Computed values

When the gas-phase reaction GeEt4 → GeHEt3 + C2H4 is calculated with ωB97M-V//PBE0-D3(BJ) (remark: not checked against measurements), the reaction enthalpy at 298 K is 117.1 kJ/mol, the Gibbs energy of reaction at 298 K and 1 bar is 68 kJ/mol, the Gibbs energy of reaction at 500 K and 1 bar is 33 kJ/mol and the Gibbs energy of reaction at 700 K and 1 bar is -2 kJ/mol.

When oxygen vacancy (V_O) in amorphous indium gallium oxide with In:Ga = 1:2 is calculated with HSE06 (relaxed in HSE06) (remark: a learned potential made the glass; probably too shallow; leaves out levels buried in the valence band; some of its traps are shallow in r2SCAN, and may ionise in a larger cell), the standard deviation over sites of the filled Kohn-Sham defect level (charge 0) is 0.41 eV.

When the gas-phase dissociative electron attachment e⁻ + iPr → CH3CH + CH3⁻ (parent molecule: isopropyl radical) is calculated with PBE0-D3(BJ)//ωB97X-D3(BJ) (remark: not checked against measurements; a ground state's spin is unsure), the thermochemical threshold energy at 0 K is 4.24 eV.

When P on Ga's site in zinc-blende GaAs [F-43m] (neutral, 1e20 defects/cm³) is calculated with HSE06 (partly with r2SCAN force constants) + T-matrix and Boltzmann transport (remark: the same calculation in r2SCAN missed its lab check; from a small supercell, whose images affect the defect strongly; the force constants are rough), the reduction of the lattice thermal conductivity at 300 K is 65 % and the added thermal resistivity at 300 K is 40 m K/kW.

When AgSb₂Y [P4/nmm, No. 129] (r2SCAN structure) is calculated with r2SCAN with spin–orbit coupling + Boltzmann transport with a constant mean free path (remark: the same calculation in r2SCAN missed its lab check; a component's sign depends on the scattering that is assumed; may not be converged; so anisotropic that a polycrystal's value can lie far from the mean), the ordinary weak-field Hall coefficient at 295 K (negative if electron-like) (field along a) is -18.5 ×10⁻¹⁰ m³/C, the ordinary weak-field Hall coefficient at 295 K (negative if electron-like) (field along c) is -0.218 ×10⁻¹⁰ m³/C and the ordinary weak-field Hall coefficient at 295 K (negative if electron-like) (averaged over directions) is -12.4 ×10⁻¹⁰ m³/C.

We ran DD-RSH-CAM on Nb on Al's site in zinc-blende AlAs [F-43m] and found that its lowest stable charge is 0.00 e.

We ran LAK on r2SCAN geometries on an O atom (bonded to 2 In and 1 Zn; 2.37 Å from the defect) at an O vacancy holding one H (charge +1; as H on metal; the missing O was bonded to 2 In, 1 Ga and 1 Zn; nearest metals Ga at 1.6 Å, Zn at 2.0 Å, In at 2.2 Å, In at 2.6 Å and Zn at 3.3 Å) in amorphous InGaZnO4 (cooled at 3 K/ps) (remark: such values missed their lab check; a learned potential made the glass) and found that its quadrupole coupling C_Q of ¹⁷O is 5.91 MHz.

When MoNI2 adsorbed on Mo/N-terminated β-Mo2N(001) is calculated with r2SCAN+rVV10//rev-vdW-DF2 (remark: the same calculation in rev-vdW-DF2 missed its lab check; some starts fell apart, so it may be short-lived), the formation energy (against Mo(s), HI(g), NH3(g) and H2(g)) is -3.89 eV.